Simulation summary

[r2SCAN] Al3PAs2 (P3m1, no. 156), +2% biaxial strain in the (10-10) plane, other dimensions held: hole mass (harmonic mean over directions) = 0.298 m_e